DFT (PBEsol) gives a single Ni adatom on Ta(110) with both in-plane lattice constants reduced by 1.5% (remark: not checked against measurements) an Ed (hopping, easiest direction) of 0.481 eV.